Computed values

HfNbGe$_4$ (space group F222, No. 22), +1.5% biaxial strain in the (001) plane by PBE => calculated band gap 0.00 eV
MgCdSSe (space group Pmm2, No. 25), -3% biaxial strain in the (001) plane, other dimensions held by r2SCAN => calculated band gap 2.37 eV